Relaxed structures from a DFT study of WF6 adsorbed on GaN(10-10), with one OH on each top Ga and one H on each top N

They can include metastable forms and reference structures, such as a clean host or a free molecule. Learned potentials proposed many of the starting structures, and made any amorphous part.

A slab (F6Ga48H24N48O12W), relaxed in r2SCAN+rVV10 with the first 66 atoms held:
139
Lattice="10.8451 0 0 -4.9375 9.0948 0 0 0 35" pbc="T T F"
H 3.904 1.335 5
H 6.695 2.85 5.001
H -1.358 4.366 5.001
H 1.434 5.881 5.001
H 4.227 7.397 5
H -3.826 8.913 5
O 1.875 0.175 5.474
O 4.667 1.692 5.474
O 7.458 3.207 5.474
O -0.595 4.723 5.474
O 2.197 6.238 5.474
O 4.99 7.754 5.474
H 8.355 1.286 6.27
H 0.302 2.801 6.27
H 3.094 4.317 6.27
H 5.886 5.833 6.27
H -2.167 7.349 6.27
H 0.626 8.865 6.27
Ga 1.416 0.73 7.147
Ga 4.208 2.245 7.147
Ga 7 3.761 7.147
Ga -1.053 5.277 7.147
Ga 1.739 6.793 7.147
Ga 4.531 8.308 7.147
N 8.535 0.926 7.213
N 0.482 2.442 7.213
N 3.275 3.957 7.213
N 6.067 5.473 7.213
N -1.986 6.989 7.213
N 0.806 8.505 7.213
Ga 6.812 0.773 8.089
N 3.098 0.956 8.089
Ga -1.241 2.288 8.089
N 5.89 2.471 8.09
Ga 1.551 3.804 8.089
N -2.163 3.987 8.09
Ga 4.343 5.32 8.089
N 0.629 5.503 8.089
Ga -3.71 6.836 8.089
N 3.421 7.019 8.089
Ga -0.918 8.352 8.089
N -4.632 8.535 8.089
Ga 0.002 0.001 9.917
N 7.124 0.199 9.915
Ga 2.794 1.516 9.917
N -0.929 1.715 9.915
Ga 5.586 3.032 9.918
N 1.863 3.231 9.915
Ga -2.467 4.548 9.918
N 4.656 4.747 9.915
Ga 0.325 6.064 9.917
N -3.397 6.262 9.915
Ga 3.117 7.58 9.917
N -0.605 7.778 9.915
Ga 5.424 0.001 10.837
N 1.702 0.199 10.839
Ga 8.216 1.518 10.838
N 4.494 1.715 10.839
Ga 0.163 3.033 10.837
N 7.285 3.231 10.84
Ga 2.955 4.549 10.837
N -0.767 4.746 10.839
Ga 5.747 6.064 10.838
N 2.025 6.262 10.839
Ga -2.306 7.58 10.837
N 4.817 7.778 10.839
Ga 1.399 0.757 12.672
N 8.522 0.955 12.662
Ga 4.191 2.276 12.671
N 0.469 2.472 12.666
Ga 6.979 3.791 12.671
N 3.258 3.987 12.663
Ga -1.069 5.306 12.675
N 6.053 5.505 12.668
Ga 1.722 6.822 12.672
N -2 7.021 12.681
Ga 4.513 8.336 12.67
N 0.789 8.534 12.672
Ga 6.825 0.762 13.576
N 3.104 0.951 13.592
Ga -1.236 2.28 13.578
N 5.89 2.471 13.595
Ga 1.556 3.798 13.586
N 8.676 3.99 13.588
Ga 4.348 5.307 13.583
N 0.63 5.514 13.596
Ga 7.139 6.816 13.597
N 3.421 7.022 13.597
Ga -0.904 8.335 13.597
N 6.214 8.529 13.589
Ga 10.827 0.016 15.408
N 7.135 0.197 15.403
Ga 2.783 1.553 15.407
N 9.908 1.704 15.395
Ga 5.578 3.065 15.422
N 1.863 3.234 15.403
Ga -2.466 4.556 15.424
N 4.656 4.752 15.394
Ga 0.333 6.056 15.444
N -3.393 6.259 15.443
Ga 3.118 7.584 15.429
N -0.59 7.773 15.466
N -0.739 4.691 16.243
Ga 5.448 0.014 16.303
N 1.705 0.199 16.258
Ga 8.237 1.51 16.329
N 4.507 1.69 16.293
Ga 0.179 2.988 16.346
N 7.302 3.204 16.292
N 2.055 6.228 16.305
Ga -2.321 7.598 16.317
N 4.843 7.748 16.302
Ga 2.98 4.506 16.363
Ga 5.752 6.02 16.387
H 1.511 0.528 17.212
H 4.291 2.058 17.229
H 7.121 3.55 17.242
H -0.886 4.934 17.231
H 4.652 8.09 17.248
H 1.849 6.494 17.272
O 8.347 0.768 18.008
O 0.307 2.2 17.972
O 3.232 3.755 17.987
O 5.792 5.198 17.991
O 1.136 8.703 18.044
O -2.208 7.307 18.122
H 6.939 0.068 18.29
H 3.963 4.202 18.441
H 8.946 1.237 18.603
H 0.797 2.717 18.622
F 0.02 6.08 18.562
H 6.368 5.525 18.702
F -1.876 4.744 18.762
H 0.579 8.367 18.837
W -1.606 6.477 19.626
F -0.276 7.946 19.874
F 7.478 5.867 20.055
F -2.281 7.674 20.883
F -0.741 5.512 20.951

A slab (F6Ga48H24N48O12W), relaxed in r2SCAN+rVV10 with the first 66 atoms held:
139
Lattice="10.8451 0 0 -4.9375 9.0948 0 0 0 35" pbc="T T F"
H 3.904 1.335 5
H 6.695 2.85 5.001
H -1.358 4.366 5.001
H 1.434 5.881 5.001
H 4.227 7.397 5
H -3.826 8.913 5
O 1.875 0.175 5.474
O 4.667 1.692 5.474
O 7.458 3.207 5.474
O -0.595 4.723 5.474
O 2.197 6.238 5.474
O 4.99 7.754 5.474
H 8.355 1.286 6.27
H 0.302 2.801 6.27
H 3.094 4.317 6.27
H 5.886 5.833 6.27
H -2.167 7.349 6.27
H 0.626 8.865 6.27
Ga 1.416 0.73 7.147
Ga 4.208 2.245 7.147
Ga 7 3.761 7.147
Ga -1.053 5.277 7.147
Ga 1.739 6.793 7.147
Ga 4.531 8.308 7.147
N 8.535 0.926 7.213
N 0.482 2.442 7.213
N 3.275 3.957 7.213
N 6.067 5.473 7.213
N -1.986 6.989 7.213
N 0.806 8.505 7.213
Ga 6.812 0.773 8.089
N 3.098 0.956 8.089
Ga -1.241 2.288 8.089
N 5.89 2.471 8.09
Ga 1.551 3.804 8.089
N -2.163 3.987 8.09
Ga 4.343 5.32 8.089
N 0.629 5.503 8.089
Ga -3.71 6.836 8.089
N 3.421 7.019 8.089
Ga -0.918 8.352 8.089
N -4.632 8.535 8.089
Ga 0.002 0.001 9.917
N 7.124 0.199 9.915
Ga 2.794 1.516 9.917
N -0.929 1.715 9.915
Ga 5.586 3.032 9.918
N 1.863 3.231 9.915
Ga -2.467 4.548 9.918
N 4.656 4.747 9.915
Ga 0.325 6.064 9.917
N -3.397 6.262 9.915
Ga 3.117 7.58 9.917
N -0.605 7.778 9.915
Ga 5.424 0.001 10.837
N 1.702 0.199 10.839
Ga 8.216 1.518 10.838
N 4.494 1.715 10.839
Ga 0.163 3.033 10.837
N 7.285 3.231 10.84
Ga 2.955 4.549 10.837
N -0.767 4.746 10.839
Ga 5.747 6.064 10.838
N 2.025 6.262 10.839
Ga -2.306 7.58 10.837
N 4.817 7.778 10.839
Ga 1.396 0.757 12.672
N 8.523 0.955 12.668
Ga 4.192 2.282 12.668
N 0.463 2.469 12.666
Ga 6.982 3.792 12.675
N 3.259 3.991 12.663
Ga -1.072 5.307 12.673
N 6.056 5.506 12.672
Ga 1.722 6.823 12.671
N -2.008 7.017 12.674
Ga 4.517 8.336 12.673
N 0.796 8.537 12.66
Ga 6.822 0.76 13.579
N 3.102 0.961 13.58
Ga -1.234 2.275 13.588
N 5.891 2.471 13.599
Ga 1.555 3.796 13.578
N -2.163 3.989 13.599
Ga 4.352 5.308 13.589
N 0.628 5.509 13.595
Ga 7.143 6.813 13.615
N 3.42 7.023 13.597
Ga -0.908 8.343 13.567
N -4.629 8.529 13.6
Ga -0.002 0.007 15.427
N 7.124 0.193 15.416
Ga 2.785 1.552 15.398
N 9.91 1.702 15.417
Ga 5.578 3.07 15.424
N 1.855 3.234 15.393
Ga -2.464 4.559 15.432
N 4.654 4.755 15.401
Ga 0.313 6.081 15.424
Ga 3.124 7.586 15.425
N -0.599 7.788 15.387
N -3.393 6.25 15.465
N 1.731 0.203 16.266
Ga 8.228 1.503 16.332
N 4.508 1.692 16.295
N 7.304 3.204 16.3
Ga 2.973 4.507 16.348
N -0.737 4.711 16.288
N 2.042 6.234 16.297
N 4.84 7.743 16.309
Ga 0.478 9.089 16.287
Ga 0.186 2.994 16.354
Ga 5.76 6.021 16.442
Ga -2.322 7.582 16.369
H 1.517 0.521 17.218
H 4.285 2.044 17.234
H 7.107 3.545 17.248
H -0.945 4.983 17.254
H 1.883 6.52 17.265
H 4.668 8.084 17.259
O -1.263 7.341 17.913
O 8.296 0.777 18.028
O 0.32 2.254 18.003
O 3.098 3.77 17.998
O 5.625 5.087 17.998
F -3.63 7.33 18.102
O 1.111 8.715 18.08
H 6.918 0.099 18.315
H 3.869 4.166 18.436
H 1.003 2.67 18.544
H 8.921 1.202 18.628
F -2.322 5.274 18.68
H 6.118 5.489 18.725
H 0.517 8.515 18.845
W -2.089 7.021 19.507
F -2.763 8.696 19.938
F -0.496 8.007 20.076
F 7.18 6.469 20.381
F -1.262 5.928 20.745

A slab (F6Ga48H24N48O12W), relaxed in r2SCAN+rVV10 with the first 66 atoms held:
139
Lattice="10.8451 0 0 -4.9375 9.0948 0 0 0 35" pbc="T T F"
H 3.904 1.335 5
H 6.695 2.85 5.001
H -1.358 4.366 5.001
H 1.434 5.881 5.001
H 4.227 7.397 5
H -3.826 8.913 5
O 1.875 0.175 5.474
O 4.667 1.692 5.474
O 7.458 3.207 5.474
O -0.595 4.723 5.474
O 2.197 6.238 5.474
O 4.99 7.754 5.474
H 8.355 1.286 6.27
H 0.302 2.801 6.27
H 3.094 4.317 6.27
H 5.886 5.833 6.27
H -2.167 7.349 6.27
H 0.626 8.865 6.27
Ga 1.416 0.73 7.147
Ga 4.208 2.245 7.147
Ga 7 3.761 7.147
Ga -1.053 5.277 7.147
Ga 1.739 6.793 7.147
Ga 4.531 8.308 7.147
N 8.535 0.926 7.213
N 0.482 2.442 7.213
N 3.275 3.957 7.213
N 6.067 5.473 7.213
N -1.986 6.989 7.213
N 0.806 8.505 7.213
Ga 6.812 0.773 8.089
N 3.098 0.956 8.089
Ga -1.241 2.288 8.089
N 5.89 2.471 8.09
Ga 1.551 3.804 8.089
N -2.163 3.987 8.09
Ga 4.343 5.32 8.089
N 0.629 5.503 8.089
Ga -3.71 6.836 8.089
N 3.421 7.019 8.089
Ga -0.918 8.352 8.089
N -4.632 8.535 8.089
Ga 0.002 0.001 9.917
N 7.124 0.199 9.915
Ga 2.794 1.516 9.917
N -0.929 1.715 9.915
Ga 5.586 3.032 9.918
N 1.863 3.231 9.915
Ga -2.467 4.548 9.918
N 4.656 4.747 9.915
Ga 0.325 6.064 9.917
N -3.397 6.262 9.915
Ga 3.117 7.58 9.917
N -0.605 7.778 9.915
Ga 5.424 0.001 10.837
N 1.702 0.199 10.839
Ga 8.216 1.518 10.838
N 4.494 1.715 10.839
Ga 0.163 3.033 10.837
N 7.285 3.231 10.84
Ga 2.955 4.549 10.837
N -0.767 4.746 10.839
Ga 5.747 6.064 10.838
N 2.025 6.262 10.839
Ga -2.306 7.58 10.837
N 4.817 7.778 10.839
Ga 1.399 0.756 12.672
N 8.518 0.956 12.665
Ga 4.191 2.278 12.67
N 0.468 2.471 12.667
Ga 6.981 3.792 12.672
N 3.258 3.989 12.666
Ga -1.071 5.307 12.673
N 6.053 5.504 12.666
Ga 1.722 6.822 12.671
N -1.999 7.021 12.679
Ga 4.511 8.338 12.668
N 0.791 8.534 12.67
Ga 6.82 0.761 13.581
N 3.107 0.955 13.588
Ga -1.234 2.277 13.58
N 5.891 2.473 13.597
Ga 1.558 3.79 13.589
N -2.165 3.99 13.593
Ga 4.351 5.309 13.586
N 0.63 5.508 13.596
Ga 7.138 6.82 13.595
N 3.419 7.023 13.596
Ga -0.904 8.338 13.596
N 6.209 8.53 13.581
Ga 10.833 0.008 15.407
N 7.119 0.199 15.415
Ga 2.788 1.535 15.413
N 9.909 1.704 15.4
Ga 5.581 3.067 15.421
N 1.865 3.225 15.411
Ga -2.467 4.569 15.422
N 4.661 4.755 15.403
Ga 0.327 6.064 15.428
N -3.399 6.261 15.43
Ga 3.114 7.593 15.424
N -0.583 7.778 15.453
N 1.713 0.171 16.225
Ga 5.423 0.018 16.326
Ga 8.235 1.508 16.324
N 4.513 1.704 16.296
N 7.307 3.21 16.297
N -0.732 4.691 16.272
N 2.05 6.228 16.298
Ga -2.303 7.577 16.346
N 4.833 7.75 16.296
Ga 0.186 2.979 16.357
Ga 2.984 4.505 16.356
Ga 5.756 6.037 16.388
H 1.545 0.444 17.199
H 4.277 2.025 17.243
H 7.104 3.552 17.244
H -0.921 5.014 17.225
H 4.678 8.089 17.249
H 1.892 6.521 17.264
O -1.845 6.65 17.911
O 8.335 0.778 18.011
O 0.235 2.241 18.006
O 3.176 3.806 18.011
O 5.838 5.231 18.011
O 1.181 8.663 18.06
H 6.993 0.049 18.279
F -1.58 9.032 18.372
H 3.924 4.223 18.465
H 9.015 1.162 18.581
H 0.918 2.592 18.591
F -3.769 8.038 18.59
H 6.199 5.764 18.733
H 0.582 8.543 18.848
W -2.126 7.456 19.53
F -0.31 7.976 20.005
F -1.333 5.949 20.298
F 7.287 6.49 20.288
F -2.573 8.813 20.715

A slab (F6Ga48H24N48O12W), relaxed in r2SCAN+rVV10 with the first 66 atoms held:
139
Lattice="10.8451 0 0 -4.9375 9.0948 0 0 0 35" pbc="T T F"
H 3.904 1.335 5
H 6.695 2.85 5.001
H -1.358 4.366 5.001
H 1.434 5.881 5.001
H 4.227 7.397 5
H -3.826 8.913 5
O 1.875 0.175 5.474
O 4.667 1.692 5.474
O 7.458 3.207 5.474
O -0.595 4.723 5.474
O 2.197 6.238 5.474
O 4.99 7.754 5.474
H 8.355 1.286 6.27
H 0.302 2.801 6.27
H 3.094 4.317 6.27
H 5.886 5.833 6.27
H -2.167 7.349 6.27
H 0.626 8.865 6.27
Ga 1.416 0.73 7.147
Ga 4.208 2.245 7.147
Ga 7 3.761 7.147
Ga -1.053 5.277 7.147
Ga 1.739 6.793 7.147
Ga 4.531 8.308 7.147
N 8.535 0.926 7.213
N 0.482 2.442 7.213
N 3.275 3.957 7.213
N 6.067 5.473 7.213
N -1.986 6.989 7.213
N 0.806 8.505 7.213
Ga 6.812 0.773 8.089
N 3.098 0.956 8.089
Ga -1.241 2.288 8.089
N 5.89 2.471 8.09
Ga 1.551 3.804 8.089
N -2.163 3.987 8.09
Ga 4.343 5.32 8.089
N 0.629 5.503 8.089
Ga -3.71 6.836 8.089
N 3.421 7.019 8.089
Ga -0.918 8.352 8.089
N -4.632 8.535 8.089
Ga 0.002 0.001 9.917
N 7.124 0.199 9.915
Ga 2.794 1.516 9.917
N -0.929 1.715 9.915
Ga 5.586 3.032 9.918
N 1.863 3.231 9.915
Ga -2.467 4.548 9.918
N 4.656 4.747 9.915
Ga 0.325 6.064 9.917
N -3.397 6.262 9.915
Ga 3.117 7.58 9.917
N -0.605 7.778 9.915
Ga 5.424 0.001 10.837
N 1.702 0.199 10.839
Ga 8.216 1.518 10.838
N 4.494 1.715 10.839
Ga 0.163 3.033 10.837
N 7.285 3.231 10.84
Ga 2.955 4.549 10.837
N -0.767 4.746 10.839
Ga 5.747 6.064 10.838
N 2.025 6.262 10.839
Ga -2.306 7.58 10.837
N 4.817 7.778 10.839
Ga 1.398 0.759 12.671
N 8.523 0.959 12.678
Ga 4.184 2.274 12.665
N 0.467 2.47 12.67
Ga 6.982 3.787 12.672
N 3.255 3.988 12.666
Ga -1.068 5.308 12.669
N 6.051 5.502 12.668
Ga 1.72 6.826 12.671
N -2 7.02 12.666
Ga 4.512 8.34 12.671
N 0.796 8.54 12.67
Ga 6.821 0.759 13.606
N 3.094 0.96 13.595
Ga -1.226 2.27 13.597
N 5.882 2.464 13.574
Ga 1.556 3.791 13.587
N -2.153 3.982 13.584
Ga 4.344 5.313 13.579
N 0.632 5.505 13.593
Ga -3.701 6.821 13.585
N 3.418 7.028 13.596
Ga -0.907 8.342 13.586
N -4.63 8.536 13.591
Ga 2.784 1.528 15.423
N -0.907 1.704 15.45
Ga 5.551 3.039 15.391
N 1.849 3.228 15.423
Ga -2.471 4.567 15.404
N 4.638 4.737 15.397
Ga 0.324 6.097 15.416
N -3.391 6.256 15.406
Ga 3.119 7.61 15.428
N -0.593 7.788 15.403
Ga -4.933 9.089 15.421
N 7.143 0.22 15.45
N 7.263 3.221 16.21
N 1.727 0.154 16.29
N 4.505 1.681 16.294
Ga 2.966 4.538 16.327
N -0.742 4.734 16.289
Ga 5.774 6.002 16.348
N 2.048 6.245 16.296
Ga -2.272 7.535 16.349
N 4.859 7.715 16.273
Ga 8.236 1.561 16.378
Ga 0.15 3.034 16.352
Ga 0.507 9.07 16.385
H 4.348 2.028 17.244
H 7.08 3.524 17.171
H -0.984 5.065 17.231
H 1.833 6.591 17.238
H 4.68 8.021 17.231
H 1.571 0.452 17.254
F 8.609 0.473 17.891
F 9.098 2.747 17.965
O 3.094 3.813 18.015
O 5.841 5.264 18.001
O -2.078 6.833 18.005
O 0.61 8.259 18.006
O 0.917 2.51 18.051
H 1.766 3.007 18.304
H -1.338 7.249 18.47
H 3.788 4.203 18.563
H 6.548 5.595 18.569
F 6.78 1.935 18.652
H 1.135 8.731 18.666
H 0.347 2.21 18.816
W 8.432 1.755 19.716
O -0.718 1.487 19.84
F 8.22 3.59 20.004
F 7.725 0.045 20.057
F 8.082 1.835 21.53
